DFT results

We ran DFT (PBEsol) on Pt2HfSi [P21/m] and found that its average distance from the Hf site to its 8 nearest neighbors is 2.833 angstrom.